DFT results

According to r2SCAN+U, kroehnkite Na2Cu(SO4)2·2H2O has a depth of the opposite-spin VBM below the overall VBM of 0.03 eV and an opposite-spin conduction band edge above the CBM of 3.37 eV. At the r2SCAN+U level, rubidium barium plutonium oxide (Rb4BaPu3O12) (space group R-3, rhombohedral) shows a depth of the opposite-spin VBM below the overall VBM of 0.66 eV and an opposite-spin conduction band edge above the CBM of 0.71 eV. According to r2SCAN+rVV10, CH6O8P2Pu (space group P21/c, monoclinic) has a depth of the opposite-spin VBM below the overall VBM of 0.62 eV and an opposite-spin conduction band edge above the CBM of 0.95 eV. According to r2SCAN+U, SrCuRuO6 (space group C2) has a depth of the opposite-spin VBM below the overall VBM of 0.49 eV and an opposite-spin conduction band edge above the CBM of 0.35 eV.